compound  symmetry  functional  result
C₁₉H₁₃ClN₂O₂  P1̄, No. 2  r²SCAN+rVV10  hole mass 7° off the (010) normal 10 m_e; effective mass of holes at 5° to the a-axis 34 m_e
BiLiO₂  Ibam, No. 72  r²SCAN+rVV10  m_h* along c 0.49 m_e; effective mass of holes in the a direction 1.4 m_e; m*_h,b 31 m_e